DFT (PBE) gives CoVAsO6 in Cc a magnetic moment of 0.3 μB per atom.
DFT (PBE) predicts that Li2VO3 in Cc has a magnetic moment of 0.2 μB per atom.
DFT (r2SCAN) predicts that orthorhombic CoNi3Fe3Mn in Pmm2, no. 25 (at 9 GPa) has a density of states within about 0.4 eV of the Fermi level of 0.778 states/eV per atom, a spin polarisation near the Fermi level of -62.87 % and a largest spin moment on one atom of 3.343 μB.
DFT (r2SCAN) predicts that monoclinic Bi4AsO4I in C2/m, no. 12 (+1.5% uniaxial strain along [001]) has a lattice constant a of 13.00 Å, a lattice constant b of 3.902 Å, a lattice constant c of 8.378 Å, a density of 8.904 g/cm³, a mean distance to the nearest neighbour of 2.419 Å and a shortest distance from Bi to its first shell of neighbours of 2.192 Å.
DFT (PBEsol) predicts that a sheet of arsenic triselenide has an electron affinity of 3.8 eV.
DFT (PBEsol) gives silicon-II (+1.2% uniaxial strain along [110]) a density of states within about 0.2 eV of the Fermi level of 0.355 states/eV per atom, a mean Fermi velocity of 12.73 10⁵ m/s, an energy relative to the unstrained cell of 1.038 meV/atom and a uniaxial stress, positive in tension of 1.990 GPa.
MACE-MPA-0 (machine-learned potential) gives orthorhombic TaTi2CrC4 in Cmmm, no. 65 (+1% uniaxial strain along [001]) a volume of 10 Å³ per atom.
PET-OMat-S (machine-learned potential) gives ZrTaSi4 in F222 a formation energy of -0.5 eV per atom.